First-principles data

1. gallium vanadium oxide GaVO₄ in Cmcm: GGA-PBEsol (remark: without LO-TO splitting) maximum zone-center phonon frequency (no LO-TO splitting) 947 cm⁻¹
2. intermetallic AgCuAl in I4mm: GGA-PBEsol (remark: without LO-TO splitting) maximum zone-center phonon frequency (no LO-TO splitting) 260 cm⁻¹
3. aluminum telluride AlTe in Fm3̄m, +1.5% [001] uniaxial strain: LDA (remark: without LO-TO splitting) maximum zone-center phonon frequency (no LO-TO splitting) 162 cm⁻¹
4. MoNi3 in Pmmn: SevenNet-0 (machine-learned potential) (remark: without LO-TO splitting) maximum zone-center phonon frequency (no LO-TO splitting) 261 cm⁻¹